Relaxed structures from a DFT study of Zr on Ga's site next to a vacancy of O in Ga2O3 (C2/m)

They can include metastable forms and reference structures, such as a clean host or a free molecule. Learned potentials proposed many of the starting structures, and made any amorphous part.

A periodic cell (Ga67O101Zr, charge +1), relaxed in HSE06:
169
Lattice="-3.3507 -4.5598 -11.2842 -1.3888 -12.1593 5.641 -10.8679 6.0797 -5.6454" pbc="T T T"
Ga -13.531 -1.523 -15.254
Ga -13.519 1.513 -15.267
O -13.068 -4.558 -13.492
O -13.029 -1.519 -13.496
O -13.058 1.519 -13.493
Ga -10.187 -3.047 -12.943
Ga -10.182 -0.013 -12.946
O -9.183 -4.562 -12.659
O -9.189 -1.53 -12.66
Ga -13.432 -3.025 -12.35
Ga -13.41 -6.073 -12.337
Ga -13.425 -0.012 -12.347
O -11.51 -6.086 -11.648
O -5.387 -4.562 -11.645
O -11.529 -3.039 -11.65
O -11.52 0.006 -11.649
O -13.571 -7.601 -10.926
O -7.43 -6.078 -10.948
O -13.572 -4.564 -10.931
O -7.441 -3.046 -10.929
O -13.571 -1.517 -10.922
Ga -11.688 -10.652 -10.255
Ga -11.688 -7.594 -10.251
Ga -11.696 -4.537 -10.261
Ga -5.549 -6.107 -10.198
Ga -5.549 -3.069 -10.239
Ga -11.691 -1.512 -10.243
Ga -11.684 1.517 -10.241
O -3.635 -6.081 -9.924
O -9.785 -4.53 -9.929
O -9.775 -1.504 -9.921
O -9.757 1.532 -9.935
O -9.758 -7.6 -9.848
Ga -8.791 -9.158 -9.716
Ga -8.795 -6.039 -9.72
Ga -8.784 -3.016 -9.639
Ga -8.787 0.008 -9.621
O -12.015 -12.158 -9.084
O -12.027 -9.127 -9.103
O -5.906 -7.606 -9.054
O -12.031 -6.066 -9.104
O -5.901 -4.571 -9.073
O -12.025 -3.033 -9.08
O -5.899 -1.548 -9.081
O -12.018 0.008 -9.08
O -12.003 3.043 -9.083
O -8.327 -12.211 -7.865
O -8.333 -9.226 -7.912
O -8.334 -5.975 -7.914
O -8.327 -2.991 -7.862
O -8.32 0.025 -7.852
Ga -5.435 -13.671 -7.308
Ga -5.418 -10.612 -7.303
Ga -11.64 -9.163 -7.329
Ga -11.642 -6.036 -7.331
Ga -5.42 -4.599 -7.303
Ga -11.563 -3.027 -7.308
Ga -5.444 -1.543 -7.307
Ga -11.567 0.011 -7.303
Ga -11.564 3.047 -7.3
O -10.664 -7.599 -7.063
Ga -5.642 -7.602 -7.134
O -4.454 -12.15 -7.01
O -10.573 -10.637 -7.024
O -4.46 -9.086 -7.015
O -4.456 -6.118 -7.016
O -10.574 -4.564 -7.021
O -4.458 -3.059 -7.008
O -10.575 -1.509 -7.017
O -10.57 1.528 -7.027
O -10.566 4.566 -7.039
Zr -8.662 -7.601 -6.78
Ga -8.667 -13.725 -6.697
Ga -8.664 -10.749 -6.695
Ga -8.666 -4.455 -6.695
Ga -2.552 -3.049 -6.686
Ga -8.67 -1.476 -6.694
Ga -8.669 1.535 -6.681
O -6.779 -13.687 -6.009
O -6.79 -10.646 -6.003
O -12.918 -9.124 -6.001
O -12.919 -6.075 -6.002
O -6.791 -4.559 -6.004
O -6.784 -1.518 -6.006
O -6.783 1.518 -5.995
O -8.831 -12.17 -5.283
O -8.781 -9.109 -5.252
O -8.783 -6.092 -5.251
O -2.701 -4.557 -5.284
O -8.833 -3.033 -5.282
O -2.701 -1.523 -5.279
O -8.831 0.004 -5.283
O -8.832 3.045 -5.28
Ga -6.934 -12.211 -4.595
Ga -13.072 -7.599 -4.592
Ga -6.939 -3 -4.6
Ga -6.946 0.012 -4.59
Ga -6.949 3.036 -4.589
Ga -6.916 -9.226 -4.519
Ga -6.917 -5.985 -4.523
O -5.028 -15.208 -4.272
O -5.031 -12.172 -4.265
O -5.027 -9.14 -4.281
O -11.13 -7.595 -4.319
O -5.03 -6.072 -4.284
O -11.146 -4.56 -4.29
O -5.036 -3.04 -4.267
O -11.159 -1.518 -4.276
O -5.036 -0.005 -4.275
O -11.155 1.517 -4.283
Ga -4.04 -13.692 -3.977
Ga -4.027 -10.661 -3.98
Ga -10.176 -9.118 -3.958
Ga -4.048 -7.606 -3.995
Ga -10.177 -6.07 -3.957
Ga -4.029 -4.551 -3.991
Ga -10.177 -3.033 -3.976
Ga -4.045 -1.52 -3.989
Ga -10.173 0.001 -3.981
O -7.219 -7.604 -3.506
O -7.291 -10.697 -3.41
O -7.291 -4.512 -3.413
O -7.29 -1.509 -3.437
O -7.288 1.52 -3.433
O -3.577 -13.688 -2.202
O -3.582 -10.654 -2.205
O -9.688 -9.108 -2.205
O -3.598 -7.609 -2.221
O -9.688 -6.075 -2.203
O -3.579 -4.564 -2.22
O -9.714 -3.037 -2.206
O -3.571 -1.527 -2.221
O -3.574 1.499 -2.217
Ga -6.824 -7.603 -1.68
Ga -6.824 -1.517 -1.667
Ga -6.825 -10.663 -1.631
Ga -6.815 -4.544 -1.641
O -5.842 -12.184 -1.368
O -5.844 -9.129 -1.404
O -5.838 -6.079 -1.403
O -11.962 -4.555 -1.385
O -5.828 -3.03 -1.344
Ga -3.924 -9.126 -1.054
Ga -3.911 -6.088 -1.065
Ga -3.9 -3.044 -1.067
Ga -3.912 -0.015 -1.061
Ga -3.939 -12.17 -1.04
Ga -10.056 -7.595 -1.036
Ga -10.057 -4.551 -1.045
O -2.037 -9.125 -0.369
O -8.162 -7.599 -0.381
O -2.04 -6.085 -0.364
O -8.158 -4.549 -0.356
O -2.036 -3.042 -0.362
O -4.093 -7.606 0.348
O -4.083 -4.569 0.331
O -4.096 -10.641 0.357
O -10.217 -6.08 0.353
Ga -2.206 -10.633 1.048
Ga -2.202 -7.593 1.043
Ga -2.201 -4.546 1.085
O -6.427 -6.108 1.343
O -6.425 -9.135 1.354
Ga -5.432 -7.625 1.642
Ga -5.435 -10.649 1.655
O -2.523 -12.158 2.202
O -2.537 -9.117 2.199
O -2.551 -6.083 2.208
Ga -2.087 -12.154 3.986

A periodic cell (Ga67O101Zr, charge +2, net moment 1 μB), relaxed in HSE06:
169
Lattice="-3.3507 -4.5598 -11.2842 -1.3888 -12.1593 5.641 -10.8679 6.0797 -5.6454" pbc="T T T"
Ga -13.519 1.521 -15.261
O -13.039 -4.567 -13.491
O -13.07 -1.511 -13.493
O -13.023 1.544 -13.494
Ga -10.167 0.002 -12.951
Ga -10.164 -3.038 -12.949
O -9.181 -4.561 -12.661
O -9.179 -1.515 -12.658
Ga -13.408 -6.078 -12.337
Ga -13.365 -3.045 -12.34
Ga -13.359 0.019 -12.336
O -11.506 -3.035 -11.65
O -11.505 -6.089 -11.644
O -5.389 -4.566 -11.645
O -11.5 0.011 -11.646
O -13.575 -7.602 -10.926
O -7.434 -6.085 -10.945
O -13.551 -4.574 -10.92
O -7.439 -3.046 -10.927
O -13.552 -1.516 -10.929
Ga -11.684 -10.66 -10.265
Ga -11.689 -7.599 -10.286
Ga -11.68 -4.542 -10.258
Ga -5.545 -6.079 -10.247
Ga -5.557 -3.054 -10.233
Ga -11.678 -1.518 -10.229
Ga -11.677 1.513 -10.22
O -3.638 -6.079 -9.906
O -9.782 -4.532 -9.935
O -9.77 -1.511 -9.914
O -9.767 1.519 -9.924
O -9.782 -7.602 -9.826
Ga -8.807 -9.155 -9.725
Ga -8.809 -6.049 -9.727
Ga -8.778 -3.023 -9.63
Ga -8.784 0.002 -9.615
O -12.016 -12.157 -9.083
O -12.006 -9.106 -9.102
O -5.91 -7.598 -9.067
O -12.009 -6.097 -9.096
O -5.911 -4.575 -9.076
O -12.022 -3.045 -9.078
O -5.909 -1.536 -9.077
O -12.022 0 -9.074
O -11.98 3.05 -9.081
O -8.337 -12.182 -7.853
O -8.405 -9.187 -7.91
O -8.41 -6.01 -7.91
O -8.339 -3.016 -7.849
O -8.321 0.014 -7.846
Ga -5.255 -7.595 -7.362
Ga -5.439 -13.675 -7.299
Ga -5.435 -10.64 -7.303
Ga -11.666 -9.135 -7.336
Ga -11.665 -6.069 -7.33
Ga -5.443 -4.557 -7.306
Ga -11.574 -3.042 -7.302
Ga -5.454 -1.524 -7.303
Ga -11.562 -0.002 -7.298
Ga -11.557 3.04 -7.296
O -4.452 -12.156 -7.008
O -10.591 -10.598 -7.02
O -4.402 -9.149 -7.007
O -4.398 -6.04 -7.013
O -10.6 -4.599 -7.014
O -4.462 -3.04 -7.01
O -10.581 -1.527 -7.011
O -10.575 1.519 -7.012
O -10.567 4.564 -7.038
Ga -8.66 -13.711 -6.695
Ga -8.683 -10.726 -6.671
Zr -8.51 -7.598 -6.71
Ga -8.694 -4.472 -6.669
Ga -2.56 -3.031 -6.686
Ga -8.674 -1.488 -6.688
Ga -8.667 1.528 -6.686
O -6.65 -7.593 -6.064
O -6.782 -13.675 -6.001
O -6.795 -10.607 -6.01
O -12.907 -9.094 -6.001
O -12.915 -6.096 -6.001
O -6.8 -4.59 -6.012
O -6.79 -1.526 -6.002
O -6.785 1.524 -6
O -8.831 -12.159 -5.278
O -8.829 -9.132 -5.257
O -8.833 -6.062 -5.257
O -2.678 -4.539 -5.279
O -8.84 -3.037 -5.276
O -2.706 -1.521 -5.277
O -8.834 0.006 -5.28
O -8.823 3.048 -5.288
Ga -6.939 -12.191 -4.585
Ga -13.08 -7.594 -4.592
Ga -6.943 -3.012 -4.595
Ga -6.951 0.011 -4.589
Ga -6.938 3.036 -4.594
Ga -6.889 -9.188 -4.523
O -11.107 -7.592 -4.451
Ga -6.89 -6.017 -4.529
O -5.038 -15.206 -4.264
O -5.033 -12.161 -4.269
O -5.002 -9.133 -4.271
O -5.002 -6.074 -4.277
O -11.165 -4.543 -4.279
O -5.036 -3.046 -4.271
O -11.167 -1.507 -4.264
O -5.041 -0.002 -4.274
O -11.159 1.53 -4.258
Ga -4.051 -13.686 -3.98
Ga -4.018 -10.658 -3.974
Ga -10.196 -9.122 -3.963
Ga -4.017 -7.603 -3.985
Ga -10.201 -6.059 -3.962
Ga -4.019 -4.549 -3.987
Ga -10.183 -3.023 -3.97
Ga -4.056 -1.52 -3.989
Ga -10.171 0.008 -3.975
Ga -10.155 3.044 -3.99
O -7.243 -7.6 -3.478
O -7.285 -10.671 -3.419
O -7.283 -4.529 -3.425
O -7.289 -1.514 -3.438
O -7.29 1.527 -3.433
O -3.581 -13.679 -2.206
O -3.565 -10.656 -2.199
O -9.717 -9.106 -2.212
O -3.576 -7.607 -2.21
O -9.718 -6.081 -2.209
O -3.569 -4.558 -2.215
O -9.712 -3.039 -2.202
O -3.574 -1.524 -2.222
O -3.571 1.507 -2.215
Ga -6.818 -7.6 -1.671
Ga -6.817 -4.547 -1.654
Ga -6.824 -1.514 -1.672
Ga -6.827 -10.648 -1.638
O -5.847 -12.17 -1.37
O -5.834 -9.123 -1.395
O -5.833 -6.075 -1.399
O -11.97 -4.555 -1.374
O -5.836 -3.031 -1.336
Ga -3.92 -9.125 -1.051
Ga -3.913 -6.086 -1.067
Ga -3.91 -3.04 -1.072
Ga -3.917 -0.007 -1.067
Ga -3.951 -12.166 -1.041
Ga -10.054 -7.596 -1.04
Ga -10.065 -4.555 -1.048
O -2.04 -9.125 -0.356
O -8.164 -7.599 -0.381
O -2.038 -6.076 -0.358
O -8.161 -4.557 -0.363
O -2.033 -3.038 -0.357
O -4.085 -4.557 0.338
O -4.088 -10.65 0.361
O -4.089 -7.599 0.354
O -10.215 -6.075 0.36
Ga -2.196 -4.561 1.038
Ga -2.212 -10.618 1.063
Ga -2.208 -7.589 1.052
O -6.431 -6.111 1.339
O -6.418 -9.131 1.359
Ga -5.426 -7.62 1.649
Ga -5.434 -10.649 1.656
O -2.507 -12.16 2.202
O -2.554 -9.106 2.212
O -2.559 -6.064 2.212
Ga -2.085 -12.156 3.988

A periodic cell (Ga67O101Zr, charge +1), relaxed in HSE06:
169
Lattice="-3.3507 -4.5598 -11.2842 -1.3888 -12.1593 5.641 -10.8679 6.0797 -5.6454" pbc="T T T"
Ga -13.53 1.521 -15.262
O -13.05 -4.566 -13.488
O -13.079 -1.517 -13.487
O -13.059 1.524 -13.496
Ga -10.17 -3.006 -12.939
Ga -10.166 0.078 -12.94
O -9.189 -4.542 -12.66
O -9.192 -1.474 -12.656
Ga -13.409 -6.079 -12.33
Ga -13.376 -3.047 -12.33
Ga -13.375 0.013 -12.332
O -5.392 -4.565 -11.651
O -11.513 -6.086 -11.641
O -11.513 -3.03 -11.643
O -11.507 0.016 -11.646
O -13.585 -7.6 -10.927
O -7.433 -6.082 -10.949
O -13.563 -4.57 -10.921
O -7.443 -3.042 -10.926
O -13.561 -1.518 -10.923
Ga -11.698 -10.631 -10.219
Ga -11.705 -7.598 -10.242
Ga -5.549 -6.081 -10.248
Ga -11.694 -4.567 -10.22
Ga -5.561 -3.05 -10.237
Ga -11.68 -1.524 -10.229
Ga -11.674 1.524 -10.246
O -3.646 -6.083 -9.91
O -9.78 -4.536 -9.935
O -9.77 -1.516 -9.912
O -9.765 1.515 -9.912
O -9.77 -7.603 -9.84
Ga -8.803 -9.156 -9.724
Ga -8.805 -6.05 -9.726
Ga -8.781 -3.028 -9.627
Ga -8.788 -0.003 -9.61
O -12.018 -12.147 -9.072
O -12.007 -9.105 -9.075
O -5.91 -7.602 -9.072
O -12.01 -6.093 -9.074
O -5.908 -4.573 -9.078
O -12.02 -3.051 -9.073
O -5.906 -1.532 -9.074
O -12.015 -0.002 -9.08
O -11.992 3.044 -9.081
O -8.337 -12.177 -7.853
O -8.369 -9.184 -7.915
O -8.371 -6.016 -7.916
O -8.337 -3.023 -7.848
O -8.328 0.006 -7.84
Ga -5.444 -10.647 -7.306
Ga -11.522 -8.906 -7.292
Ga -5.308 -7.602 -7.342
Ga -11.523 -6.292 -7.291
Ga -5.442 -4.556 -7.305
Ga -11.564 -3.116 -7.299
Ga -5.44 -1.524 -7.298
Ga -11.559 -0.032 -7.306
Ga -11.556 3.027 -7.303
O -4.458 -12.162 -7.014
O -10.582 -10.533 -7.015
O -4.421 -9.148 -7.008
O -4.422 -6.056 -7.008
O -10.588 -4.664 -7.014
O -4.453 -3.044 -7.009
O -10.587 -1.566 -7.013
O -10.578 1.501 -7.008
O -10.57 4.554 -7.026
Ga -8.673 -13.701 -6.695
Ga -8.696 -10.719 -6.671
Zr -8.595 -7.599 -6.73
Ga -8.702 -4.481 -6.668
Ga -2.526 -3.038 -6.696
Ga -8.679 -1.499 -6.685
Ga -8.669 1.522 -6.677
O -6.787 -13.676 -6.006
O -6.803 -10.614 -6.011
O -12.901 -9.106 -6.006
O -6.696 -7.599 -6.046
O -12.906 -6.09 -6.008
O -6.804 -4.585 -6.012
O -6.788 -1.527 -6.002
O -6.785 1.519 -5.996
O -8.835 -12.16 -5.274
O -2.689 -4.552 -5.281
O -8.84 -3.036 -5.273
O -2.71 -1.523 -5.284
O -8.836 0.002 -5.274
O -8.828 3.045 -5.274
O -8.833 -9.13 -5.245
O -8.836 -6.064 -5.247
Ga -6.944 -12.184 -4.587
Ga -13.081 -7.601 -4.614
Ga -6.943 -3.013 -4.593
Ga -6.95 0.015 -4.585
Ga -6.941 3.049 -4.583
Ga -6.907 -9.169 -4.535
Ga -6.905 -6.029 -4.54
O -11.119 -7.595 -4.377
O -5.044 -15.204 -4.271
O -5.039 -12.159 -4.277
O -5.016 -9.127 -4.276
O -5.014 -6.074 -4.274
O -11.161 -4.545 -4.27
O -5.038 -3.044 -4.27
O -11.166 -1.509 -4.265
O -5.041 -0.001 -4.272
O -11.162 1.527 -4.26
Ga -4.056 -13.684 -3.983
Ga -4.032 -10.652 -3.978
Ga -4.029 -7.602 -3.984
Ga -4.025 -4.551 -3.992
Ga -10.183 -3.025 -3.967
Ga -4.051 -1.519 -3.997
Ga -10.174 0.006 -3.972
Ga -10.164 3.043 -3.981
Ga -10.196 -9.127 -3.949
Ga -10.199 -6.061 -3.949
O -7.256 -7.596 -3.461
O -7.284 -10.663 -3.419
O -7.283 -4.531 -3.425
O -7.288 -1.51 -3.435
O -7.287 1.533 -3.428
O -3.591 -13.68 -2.213
O -3.595 -10.641 -2.205
O -9.716 -9.113 -2.195
O -3.587 -7.604 -2.209
O -9.713 -6.08 -2.196
O -3.578 -4.558 -2.218
O -9.714 -3.039 -2.2
O -3.583 -1.52 -2.224
O -3.585 1.516 -2.214
Ga -6.83 -7.593 -1.658
Ga -6.831 -1.501 -1.663
Ga -6.823 -10.648 -1.638
Ga -6.827 -4.541 -1.649
O -5.838 -12.167 -1.369
O -5.844 -9.116 -1.386
O -5.839 -6.069 -1.392
O -11.971 -4.562 -1.375
O -5.84 -3.023 -1.343
Ga -3.917 -12.163 -1.052
Ga -3.918 -6.085 -1.067
Ga -3.914 -3.038 -1.078
Ga -3.923 -0.002 -1.07
Ga -3.927 -9.125 -1.05
Ga -10.055 -7.596 -1.027
Ga -10.063 -4.554 -1.038
O -2.04 -9.133 -0.361
O -8.171 -7.598 -0.364
O -2.038 -6.084 -0.364
O -8.167 -4.551 -0.356
O -2.036 -3.042 -0.363
O -4.083 -4.561 0.334
O -4.094 -10.644 0.358
O -4.091 -7.601 0.354
O -10.224 -6.074 0.367
Ga -2.205 -10.644 1.034
Ga -2.207 -7.602 1.045
Ga -2.197 -4.566 1.035
O -6.429 -6.109 1.342
O -6.42 -9.129 1.363
Ga -5.433 -10.647 1.652
Ga -5.429 -7.618 1.651
O -2.519 -12.166 2.201
O -2.55 -9.121 2.202
O -2.557 -6.073 2.205
Ga -2.085 -12.165 3.98
Ga -2.093 -9.124 3.976
